First-principles data

Compound, System, Functional, Remark, Segregation energy from a substitutional site in bulk Al3Sc (negative if bound) [eV]
Σ5 (310)[001] symmetric tilt CSL boundary in L1₂ Al3Sc with Sc substituted by Mn, "replacing Sc at the most open boundary site, coverage of one solute atom per 1.06 nm²", r2SCAN meta-GGA, not checked against measurements, 0.26